Simulation summary

Formula	Symmetry	System	Theory	Remark	Result
H2O adsorbed on α-cristobalite SiO2(101) with 4.9 F per nm²	-	coverage 0.61 per nm², intact	r2SCAN+rVV10	not checked against measurements	adsorption energy (negative if bound) -0.35 eV
amorphous Al2O3 film on amorphous InGaZnO4	-	Zn atom (bonded to 3 O at 2.04 to 2.18 Å and 1 Ga at 2.41 Å; 3.4 Å from the defect's centre; 1.8 Å into the amorphous InGaZnO4 from the interface) at C on O's site with added H (charge +3; 0.3 Å into the amorphous InGaZnO4 from the interface) in a stack	r2SCAN ΔSCF on HSE06 geometries	atoms' shifts narrowly missed their lab check; one small model of the interface; includes a wider rearrangement of the stack; atoms move off their sites; a lower structure may be missing	core-level Zn 2p binding-energy shift (relative to the same atom without the defect) 0.40 eV
clean (110) surface of molybdenum	-	C atom (bonded to 3 H and C) of intact adsorbed acetylacetone (enol), at a coverage of 0.89/nm²	RPBE ΔSCF on r2SCAN+rVV10 geometries	its lab check passed, but had no case like this	core-level C 1s binding energy (from the Fermi level, calibrated to one measured line) 285.00 eV
TaC	Fm-3m	Ru migration by the interstitial mechanism	optB86b-vdW on r2SCAN geometries	not checked against measurements	migration barrier (in all three dimensions) 1.11 eV; solution energy at the highest saddle (against bulk Ru) 10.05 eV
aluminum and tantalum co-doped Hf0.5Zr0.5O2, antipolar orthorhombic phase (Pbca), at 6.25% and 6.25% of cation sites, respectively	-	zero stress, one Hf14Zr14Al2Ta2O64 special quasirandom structure (SQS)	r2SCAN+rVV10	not checked against measurements	shortest edge of the pseudocubic cell 4.977 Å; middle edge of the pseudocubic cell 5.040 Å; longest edge of the pseudocubic cell 5.207 Å
surface-bound NH2 on the Si-terminated (112) plane of tetragonal-phase MoSi2	-	surface cell area 1.24 nm²	RPBE//rev-vdW-DF2	not checked against measurements; the surface itself rearranges; may be far too high, as forms that rebuild the surface were set aside	mean formation energy per adsorbate (16.1 per nm², against NH3(g) and H2(g)) 0.40 eV
Si(111):H (1 H per top Si)	-	etch step (*Si)SiH(OH)2 + HF(g) → *SiH + SiHF(OH)2(g) (HF breaking the last Si-Si back bond), 1.15 nm² surface cell	r2SCAN+rVV10	not checked against measurements	adsorption energy before reaction (negative if bound) -0.51 eV; reaction energy (from the separated reactants to the separated products) -1.39 eV; reaction energy (from the separated reactants to the adsorbed products, before desorption) -1.62 eV; desorption energy of the gaseous product 0.23 eV
gas-phase reaction [Sc(iBu)3]2 → 2 Sc(iBu)3	-	-	a collision-limit estimate on PBE0-D3(BJ)	not checked against measurements	log10 of an upper bound on the high-pressure rate constant in s⁻¹ (200 °C) 0.1; log10 of an upper bound on the high-pressure rate constant in s⁻¹ (300 °C) 3.8; log10 of an upper bound on the high-pressure rate constant in s⁻¹ (400 °C) 6.5
magnesium-doped wurtzite ZnO (33.3% of cation sites)	-	(0001) film, -3% biaxial strain, one Zn32Mg16O48 SQS	r²SCAN	not checked against measurements	static permittivity perpendicular to c (at fixed strain) 7.03; static permittivity along c (at fixed strain) 7.65
interstitial H in amorphous Ga-Zn-O with an Ga/Zn atomic ratio of 1/5	-	charge +1, H bonded to an O whose Zn neighbours lie at 1.92, 2.08, 2.09 Å, next O at 1.69 Å from the H	r²SCAN	a learned potential made the glass; this method's wavenumbers just missed their lab check	harmonic O-H stretch wavenumber 2979 cm-1; O-H bond length 1.003 Å; Bader charge of H 0.63 e
gas-phase ion-pair formation e⁻ + AlMe(OEt) → Al(OEt)⁺ + CH3⁻ + e⁻	-	-	PBE0-D3(BJ)//ωB97X-D3(BJ)	not checked against measurements	thermochemical threshold energy at 0 K 10.10 eV
InGaZnO4	P2/m	Mn on Ga's site, Ga and Zn ordered in rows, charge 0, spin 2, about Cs symmetry, nucleus: In with 6 O at 2.14 to 2.25 Å, 3.63 Å from the atom with the most spin, mean of 2 alike	PBEsol on HSE06 geometries	the sign means little, as η is near 1	quadrupole coupling eQVzz/h of ¹¹⁵In -153 MHz
bare ruthenium(0001)	-	reaction HfCp(NMe2)3 → C11H22HfN3* + H* (by C-H scission; HfCp(NMe2)3 = (cyclopentadienyl)tris(dimethylamido)hafnium) at a full inhibitor layer of methanethiol (bound by MeSH → CH3S* + ½ H2; 6.3 per nm²), 10 Pa gas pressure, 1.57 nm² cell	transition-state theory on optB88-vdW//r2SCAN+rVV10	not checked against measurements; an unconfirmed saddle; the inhibitors move aside, over an unknown barrier; with estimated vibrations	Arrhenius activation energy of the reaction from the adsorbed state (250 °C) 1.78 eV; log10 of the rate constant of the reaction from the adsorbed state in s⁻¹ (250 °C) -8.8; log10 of the reaction probability per collision (250 °C) -20.9
gaseous SbCl2(OMe)	-	name: dichloro(methoxo)antimony	ωB97X-D3(BJ)	-	zero-point energy 1.215 eV; lowest harmonic wavenumber 51 cm-1; highest harmonic wavenumber 3148 cm-1
reaction Rh(acac)(cod)* → Rh(CH3C(O)CHC(CH2)O)(cod)* + H* on Rh(111) precovered with 2.5 CH3 per nm²	-	1.57 nm² cell, acac: acetylacetonate, cod: 1,5-cyclooctadiene	rev-vdW-DF2	this method missed its lab check on clean surfaces' barriers; the layer rearranges into a higher form than its reference, and a lower one may exist; the search may have missed a lower arrangement of the layer	activation barrier from the adsorbed reactant 0.49 eV
the bcc W(110) / 12.3 F atoms per nm² / bcc W(110) junction	-	listed from the bottom up, close-packed rows parallel	r2SCAN + Landauer transport	this method missed its lab check on sharp joins of pure metals; an idealized interface	specific resistance 3.13 fΩ m²; mean electron reflection probability 71.5 %; Landauer conductance per area 0.2284 ×10¹⁵ S/m²
ferroelectric orthorhombic hafnium oxide	-	vacancy–N complex (Va_{O}–N_{O}), charge 0, spin 1/2, on the O site with 3 Hf at a mean 2.10 Å and the O site with 4 Hf at a mean 2.18 Å, about C1 symmetry, nucleus: Hf with 6 O at 2.10 to 2.21 Å, with the most spin	DD-PBE0 on HSE06 geometries	hardly checked against measurements for such a metal; the electron may be partly the host's own; the orbital term is left out, and may be large; the isotropic part lacks core polarization	isotropic ¹⁷⁷Hf hyperfine coupling a 238 MHz; axial ¹⁷⁷Hf hyperfine coupling b (A∥ = a + 2b) 15.1 MHz
H-covered Si(001)-2×1	-	reaction H* + H* → H2(g) (recombinative desorption) at the two atoms of one dimer (Ge-H and Ge-H), 2.36 nm² cell	ωB97M-V//r2SCAN+rVV10	not checked against measurements	reaction energy (to the separated products) 1.69 eV; reaction energy (to the adsorbed products, before desorption) 1.59 eV; desorption energy of the gaseous product 0.10 eV
LaSi2	I41/amd	-	PBEsol + defect scattering theory	not checked against measurements; this defect holds the excess only below a site fraction of about 8e-04 at 400 °C	residual resistivity per at.% of excess Si (dilute limit, with La vacancy as the compensating defect) 16.0 μΩ cm
OH-covered wurtzite CoO(0001) (5.7 bridging OH/nm²) as a model for the native oxide on Co	-	bis(ethylcyclopentadienyl)ruthenium adsorbed on a full inhibitor layer of acetylacetone (enol) (bound by Hacac + OH* → C5H7O2* + H2O; 2.8 per nm²), less one molecule per cell,, 1.40 nm² supercell	r2SCAN+rVV10	-	shortest distance from the molecule's H to the surface's O 2.11 Å; height of the precursor's Ru above the undisturbed layer's top heavy atom 1.2 Å; net Bader charge of the adsorbed molecule 0.00 e
a-HfSiO4	-	reaction Hf-O + HCl → Hf-Cl + H-O of one molecule with one Hf-O bond, one typical site: 2.11 Å bond, attacked Hf with 6 O neighbors, leaving O with 1 Si and 2 Hf neighbors, angles to the bond 92° and 135°	r2SCAN+rVV10	a learned potential made the glass; the attacked bond doesn't fully break	zero-point correction to the transition-state energy (relative to the free gas and the empty glass) 0.06 eV
gas-phase reaction V(OtBu)4 → V(OtBu)3 + OtBu	-	-	a collision-limit estimate on r2SCAN-D4//PBE0-D3(BJ)	not checked against measurements	log10 of an upper bound on the high-pressure rate constant in s⁻¹ (200 °C) -18.7; log10 of an upper bound on the high-pressure rate constant in s⁻¹ (300 °C) -11.6; log10 of an upper bound on the high-pressure rate constant in s⁻¹ (400 °C) -6.5
the transition state of the gas-phase ligand exchange Co(acac)2 + BH3 → CoH(acac) + BH2OC(CH3)(CHC(CH3)(O))	-	quartet path, step 2 of 2; acac: acetylacetonate	ωB97X-D3(BJ)	-	B-O distance (bond that the reaction forms) 1.45 Å; B-O Mayer bond order (bond that the reaction forms) 1.00
bare TiN(100)	-	MoCl5 adsorbed on a full inhibitor layer of acetylacetone (enol) (bound by Hacac → C5H7O2* + ½ H2; 3.4 per nm²), 1.78 nm² cell	transition-state theory on rev-vdW-DF2//r2SCAN+rVV10	not checked against measurements; each molecule is taken to wait as the bound ion; the adsorbed precursor is ionized, so this holds only at about one per cell; with estimated vibrations	Arrhenius activation energy of molecular desorption (400 °C) 1.74 eV; log10 of the rate constant of molecular desorption in s⁻¹ (250 °C) 0.1; log10 of the rate constant of molecular desorption in s⁻¹ (400 °C) 3.8; log10 of the rate constant of molecular desorption in s⁻¹ (550 °C) 6.2